{"formula": "3R-AgInO2", "case": "calculated at 300 K", "xc": "r²SCAN", "lattice thermal conductivity (a) [W/(m K)]": 19, "lattice thermal conductivity (b) [W/(m K)]": 19, "lattice thermal conductivity (c) [W/(m K)]": 26}
{"formula": "Y2MgCrO6", "sg": "P-1", "xc": "r2SCAN+U", "remark": "has imaginary modes", "most imaginary phonon frequency [cm-1]": -137, "highest phonon frequency [cm-1]": 746, "highest longitudinal phonon frequency at gamma [cm-1]": 736}
{"formula": "TiNi2Cu", "sg": "Pmmn", "xc": "r²SCAN", "rms displacement at 298 K (Ti, a) [Å]": 0.071, "rms displacement at 298 K (Ti, b) [Å]": 0.067, "rms displacement at 298 K (Ti, c) [Å]": 0.073, "rms displacement at 298 K (Ni, a) [Å]": 0.072, "rms displacement at 298 K (Ni, b) [Å]": 0.072, "rms displacement at 298 K (Ni, c) [Å]": 0.072}
{"formula": "SrCaZnAsP", "sg": "Cmc2_1", "xc": "r²SCAN", "mean on site force constant (Sr) [N/m]": 66, "mean on site force constant (Ca) [N/m]": 97, "mean on site force constant (Zn) [N/m]": 78, "mean on site force constant (As) [N/m]": 106, "mean on site force constant (P) [N/m]": 105}
{"formula": "Tl2(C2H2O4)(C2O4)", "sg": "P2_1/c", "xc": "r2SCAN+rVV10", "formation energy [eV per atom]": -1.12}
{"formula": "β-SrHfS3", "xc": "r²SCAN", "static dielectric constant": 20.8}
{"formula": "Y2VO4(PO4)", "sg": "I-4m2", "xc": "r²SCAN", "mean on site force constant (Y) [N/m]": 228, "mean on site force constant (V) [N/m]": 846, "mean on site force constant (P) [N/m]": 972, "mean on site force constant (O) [N/m]": 291}
{"formula": "Cu2Ga2Te3S", "sg": "C2", "xc": "r2SCAN+rVV10 and r2SCAN", "strongest Raman line [cm-1]": 156, "strongest Raman line percent of area": 29, "strongest Raman line efficiency [×10⁻⁹ per cm per sr]": 9200, "total Raman efficiency [×10⁻⁹ per cm per sr]": 32000, "mean electronic permittivity": 10.68}